Q: What does PBEsol give for a single adatom of Cu on Mo(110) with one quarter of its top-layer sites taken by Si (remark: the same calculation in r2SCAN+rVV10 missed its lab check on metal adatoms; the added element's arrangement is assumed)?
A: The adatom adsorption energy E_ads (gas-phase atom as zero, negative if bound) is -3.628 eV.